Task: estimate the DFT (r2SCAN) result for Ca2Au3In6 [P-62m].
Answer: interband contribution to ε2 at 0.5 eV 65, interband contribution to ε2 at 0.75 eV 71, interband contribution to ε2 at 1 eV 57, interband contribution to ε2 at 1.25 eV 36, interband contribution to ε2 at 1.5 eV 23 and interband contribution to ε2 at 2 eV 22

Task: estimate the DFT (r2SCAN) result for HfZrSi [P-62m].
Answer: interband contribution to ε2 at 3 eV 9.5 and interband contribution to ε2 at 5 eV 8.2

Q: What does r2SCAN+rVV10 give for CuTe2 [Pnnm]?
A: The interband contribution to ε2 at 0.5 eV is 22, the interband contribution to ε2 at 0.75 eV is 27, the interband contribution to ε2 at 1 eV is 15, the interband contribution to ε2 at 1.25 eV is 14, the interband contribution to ε2 at 1.5 eV is 19 and the interband contribution to ε2 at 2 eV is 18.

Q: What does DFT (r2SCAN) give for La2ZrAu3Al4 [P-4m2]?
A: The interband contribution to ε2 at 0.5 eV is 44, the interband contribution to ε2 at 0.75 eV is 35, the interband contribution to ε2 at 1 eV is 43, the interband contribution to ε2 at 1.25 eV is 36, the interband contribution to ε2 at 1.5 eV is 28 and the interband contribution to ε2 at 2 eV is 16.

Task: estimate the DFT (r2SCAN) result for CaMg7Cu5 [Imm2].
Answer: interband contribution to ε2 at 3 eV 6.9 and interband contribution to ε2 at 5 eV 2.7

Q: What does DFT (r2SCAN) give for Ta6V7 [R-3m]?
A: The interband contribution to ε2 at 3 eV is 20 and the interband contribution to ε2 at 5 eV is 13.

Q: What does r2SCAN+rVV10 give for Y3Sb2Se [P-3m1]?
A: The interband contribution to ε2 at 3 eV is 9.6 and the interband contribution to ε2 at 5 eV is 8.9.

Q: What does DFT (r2SCAN) give for LaHfPd2 [P4/mmm]?
A: The interband contribution to ε2 at 3 eV is 9.9 and the interband contribution to ε2 at 5 eV is 12.

Q: What does DFT (r2SCAN) give for CsOsRhP2 [I-4m2]?
A: The interband contribution to ε2 at 0.5 eV is 3.0, the interband contribution to ε2 at 0.75 eV is 0.98, the interband contribution to ε2 at 1 eV is 2.2, the interband contribution to ε2 at 1.25 eV is 4.1, the interband contribution to ε2 at 1.5 eV is 5.7 and the interband contribution to ε2 at 2 eV is 12.

Task: estimate the r2SCAN+rVV10 result for Ba2YAg3Bi4 [P-4m2].
Answer: interband contribution to ε2 at 0.5 eV 35, interband contribution to ε2 at 0.75 eV 9.6, interband contribution to ε2 at 1 eV 8.0, interband contribution to ε2 at 1.25 eV 5.7, interband contribution to ε2 at 1.5 eV 8.0 and interband contribution to ε2 at 2 eV 13

Q: What does DFT (r2SCAN) give for BaPt2Si4 [I4/mmm]?
A: The interband contribution to ε2 at 0.5 eV is 71, the interband contribution to ε2 at 0.75 eV is 41, the interband contribution to ε2 at 1 eV is 29, the interband contribution to ε2 at 1.25 eV is 21, the interband contribution to ε2 at 1.5 eV is 23 and the interband contribution to ε2 at 2 eV is 16.

Task: estimate the DFT (r2SCAN) result for LaRuAl [Pnma].
Answer: interband contribution to ε2 at 0.5 eV 52, interband contribution to ε2 at 0.75 eV 43, interband contribution to ε2 at 1 eV 46, interband contribution to ε2 at 1.25 eV 43, interband contribution to ε2 at 1.5 eV 34 and interband contribution to ε2 at 2 eV 25

Q: What does DFT (r2SCAN) give for Ca4PdGe3 [Pmm2]?
A: The interband contribution to ε2 at 3 eV is 8.7 and the interband contribution to ε2 at 5 eV is 5.9.

Task: estimate the r2SCAN+rVV10 result for Y6Ir2AuTe3 [C2/m].
Answer: interband contribution to ε2 at 0.5 eV 38, interband contribution to ε2 at 0.75 eV 23, interband contribution to ε2 at 1 eV 14, interband contribution to ε2 at 1.25 eV 13, interband contribution to ε2 at 1.5 eV 12 and interband contribution to ε2 at 2 eV 4.6

Task: estimate the DFT (r2SCAN) result for Pt3CuGa [C2/c].
Answer: interband contribution to ε2 at 3 eV 12 and interband contribution to ε2 at 5 eV 6.6

Q: What does DFT (r2SCAN) give for Nb2MnSi3 [P63/mmc]?
A: The interband contribution to ε2 at 0.5 eV is 67, the interband contribution to ε2 at 0.75 eV is 47, the interband contribution to ε2 at 1 eV is 33, the interband contribution to ε2 at 1.25 eV is 28, the interband contribution to ε2 at 1.5 eV is 26 and the interband contribution to ε2 at 2 eV is 24.